Simulation summary

CdZn2In2O6 (space group R3m) | DFT-PBEsol | computed largest spacing between adjacent energy levels near the Fermi level 0.224 eV | computed occupied-unoccupied gap 0.224 eV
ordered PtS0.4Se1.6 (space group C2/m), 2D form, 1 ML | MACE-MPA-0 (machine-learned potential) (remark: doubtful: it includes the strain energy of another functional's geometry) | enthalpy of formation -0.35 eV per atom